DFT results

Compound; Symmetry; Method; Remark; Result
trimolybdenum silicide; Pm-3n, #223; PBEsol on rescaled r2SCAN geometries; not checked against measurements; area-normalised bulk conductance in the ballistic limit ([100] direction, 300 K) 0.810 ×10¹⁵ S/m²
osmium; P6₃/mmc, #194; RPBE on rescaled r2SCAN geometries; not checked against measurements; area-normalised bulk conductance in the ballistic limit ([11-20] direction, 300 K) 1.17 ×10¹⁵ S/m²
PtAl; P2₁3, #198; PBEsol + non-self-consistent spin-orbit coupling on rescaled r2SCAN geometries; not checked against measurements; area-normalised bulk conductance in the ballistic limit ([110] direction, 300 K) 0.199 ×10¹⁵ S/m²
zirconium nitride; Fm-3m, #225; DFT (r2SCAN); not checked against measurements; area-normalised bulk conductance in the ballistic limit ([001] direction, 300 K) 1.05 ×10¹⁵ S/m²
tungsten; Im-3m, #229; RPBE on rescaled r2SCAN geometries; not checked against measurements; area-normalised bulk conductance in the ballistic limit ([1-21] direction, 300 K) 0.855 ×10¹⁵ S/m²
platinum silicide; Pnma, #62; PBEsol on rescaled r2SCAN geometries; not checked against measurements; area-normalised bulk conductance in the ballistic limit ([010] direction, 300 K) 0.434 ×10¹⁵ S/m²
gold; Fm-3m, #225; RPBE on rescaled r2SCAN geometries; not checked against measurements; area-normalised bulk conductance in the ballistic limit ([10-1] direction, 300 K) 0.873 ×10¹⁵ S/m²
rhodium silicide; P2₁3, #198; PBEsol + non-self-consistent spin-orbit coupling on rescaled r2SCAN geometries; not checked against measurements; area-normalised bulk conductance in the ballistic limit ([100] direction, 300 K) 0.0955 ×10¹⁵ S/m²
platinum; Fm-3m, #225; RPBE on rescaled PBEsol geometries; not checked against measurements; area-normalised bulk conductance in the ballistic limit ([011] direction, 300 K) 2.01 ×10¹⁵ S/m²
tungsten carbide; P-6m2, #187; PBEsol + non-self-consistent spin-orbit coupling on rescaled r2SCAN geometries; not checked against measurements; area-normalised bulk conductance in the ballistic limit ([10-10] direction, 300 K) 0.298 ×10¹⁵ S/m²
tantalum; Im-3m, #229; PBEsol + non-self-consistent spin-orbit coupling on rescaled r2SCAN geometries; not checked against measurements; area-normalised bulk conductance in the ballistic limit ([001] direction, 300 K) 1.86 ×10¹⁵ S/m²
iridium monosilicide; Pnma, #62; PBEsol + non-self-consistent spin-orbit coupling on rescaled r2SCAN geometries; not checked against measurements; area-normalised bulk conductance in the ballistic limit ([010] direction, 300 K) 0.680 ×10¹⁵ S/m²
NbP; I41md; PBEsol + non-self-consistent spin-orbit coupling on rescaled r2SCAN geometries; not checked against measurements; area-normalised bulk conductance in the ballistic limit ([100] direction, 300 K) 0.0583 ×10¹⁵ S/m²
silver; Fm-3m, #225; PBEsol on rescaled r2SCAN geometries; not checked against measurements; area-normalised bulk conductance in the ballistic limit ([1-10] direction, 300 K) 0.925 ×10¹⁵ S/m²
cobalt monosilicide; P2₁3, #198; RPBE on rescaled r2SCAN geometries; not checked against measurements; area-normalised bulk conductance in the ballistic limit ([010] direction, 300 K) 0.0754 ×10¹⁵ S/m²
nickel disilicide; Fm-3m, #225; DFT (r2SCAN); not checked against measurements; area-normalised bulk conductance in the ballistic limit ([1-10] direction, 300 K) 0.551 ×10¹⁵ S/m²